{"compound": "CsCl-type TiFe", "system": "(1 1 0) slab, film 12.4 angstroms in thickness", "method": "r2SCAN", "mean distance to the nearest neighbour [Å]": 2.492, "distance between the film's outermost nuclei [Å]": 10.45, "shortest distance between two atoms [Å]": 2.395}
{"compound": "monoclinic ScInO3", "space_group": "C2/m", "method": "PBEsol", "remark": "doubtful", "hole mass (harmonic mean over directions) [m_e]": 1.686}
{"compound": "tetragonal Ga5P4As", "space_group": "I-4", "system": "Ge-for-As substitution, substituted fraction x = 1/4", "method": "SevenNet-0 (machine-learned potential)", "substitution energy [eV]": 0.73}
{"compound": "rhombohedral MgZnO2", "space_group": "R-3m", "system": "(11-20) slab, film 7.6 angstroms in thickness", "method": "PBE", "mean distance to the nearest neighbour [Å]": 2.060, "distance between the film's outermost nuclei [Å]": 6.006, "shortest distance between two atoms [Å]": 2.001}